initially bare GaN(10-10) after substitution of 6.1 N per nm², each by 3 F, lateral cell area of 0.99 nm²; r2SCAN+rVV10 (remark: a rebuilt layer, which a real surface needn't reach); initial mean Bader charge of surface Ga later bonded to 1 added F 1.63 e; post-modification mean Bader charge of surface Ga bound to 1 added F 1.75 e; mean Ga–N back-bond length before modification, for back bonds that stay intact, surface Ga bonded to 1 of the added F 1.920 Å; mean d(Ga–N) of intact back bonds, post-modification, surface Ga with 1 added F 1.911 Å